DFT results

* ordered BeGeP0.5As0.5Bi [No. 1]: DFT (LDA) (remark: doubtful: it includes the strain energy of another functional's geometry) energy of mixing ΔE_mix (reference states: Be2Ge2PAs3 and Be2Ge2PBi3, both in space group C2) 7.738 meV atom⁻¹